DFT results

| Crystal | Symmetry | System | Method | Remark | Result |
|---|---|---|---|---|---|
| orthorhombic ZrIrAs | Imm2 | V_Zr^× center (16-fold site), relative to the pure elements, supercell of 24 atoms | r2SCAN | - | defect formation energy 3.96 eV |
| orthorhombic W2SiC | Pmm2 | - | r2SCAN | - | bulk modulus 261 GPa |
| SnZrO3 | R-3 | neutral O vacancy, 40-atom cell | CAM-B3LYP | doubtful | calculated widest gap near the Fermi level 4.464 eV |
| tetragonal ScFe4Si2 (001) surface | P42/mnm | d_slab = 5.6 Å | r2SCAN | - | net moment 1.35 μB/atom |